* GdSi on Ga$_{2}$AsSb (001): r2SCAN meta-GGA interfacial energy -0.14 J/m2
* YIr$_{2}$ on ZnO (0001): r2SCAN meta-GGA interfacial energy -3.03 J/m2
* Nb5Si3 on AlSb(110): r2SCAN meta-GGA interfacial energy 1.31 J/m2
* Zr$_{2}$Ag on BP (001): r2SCAN meta-GGA interfacial energy 0.08 J/m2
* NbPd$_{3}$ on InP (100): r2SCAN meta-GGA interfacial energy 0.34 J/m2
* NbO on InGaP$_{2}$ (001): r2SCAN meta-GGA interfacial energy -0.61 J/m2
* Zr$_{2}$Cu on InGaAs$_{2}$ (110): r2SCAN meta-GGA interfacial energy -1.35 J/m2
* LaGe on N-terminated diamond (110): r2SCAN meta-GGA interfacial energy 4.34 J/m2